Computed values

GeCu2O4 in C2/c, Ag(Cu), 1 out of 8; r2SCAN meta-GGA (remark: doubtful); substitution energy 1.69 eV
NaGaGeO4 in I-4; HSE06 hybrid DFT; lattice constant a 5.091 Å; lattice constant c 7.847 Å
ZnCoIr2, (110)-oriented film, about 8 Å thick, with iron in place of the outermost cobalt; DFT-LDA; work function 5.09 eV
Sn3TiS8 in P3m1, S(Sn)^0 (site 3 of 3), 48-site supercell, all Δμ = 0 relative to the elemental phases; r2SCAN+rVV10 (remark: doubtful: the cells may differ in a second way, such as a distortion that only some of them made, so their differences needn't come from the stated change); formation energy 3.22 eV
TaWGe in P31m, Mo substituting for Ta, 1 in 9; DFT-LDA; density of states within about 0.4 eV of the Fermi level 0.404 states/eV per atom
TiTaC in R3m, Mo substituting for Ta (site 1 of 2), 1 in 8; GGA-PBEsol; density of states within about 0.4 eV of the Fermi level 0.683 states/eV per atom
AgNa2AsS4(100) in I-4, 10.5 Å thick; r2SCAN+rVV10 (remark: doubtful: it includes the strain energy of another functional's geometry); surface energy 0.31 J/m²
WTa2TiN4(11-20) in P3m1, 4.3 Å thick; GGA-PBEsol; computed band gap 0.00 eV
SrZnO2 in Pnma; vdW-DF-cx (remark: doubtful: it includes the strain energy of another functional's geometry); formation energy -2.37 eV per atom
Ba2FeNbO6 in P4/mmm, neutral Fe vacancy, 40-atom cell; r2SCAN meta-GGA (remark: not the ground state); mean outward shift of the defect site's first shell of neighbours 0.236 Å; largest shift of a host atom 0.263 Å
PdLaP in P6_3/mmc, Zn(Pd), 1 out of 8; r2SCAN+SOC; substitution energy 1.52 eV
HfAsP in P4/nmm; HSE06 hybrid DFT; computed band gap 0.00 eV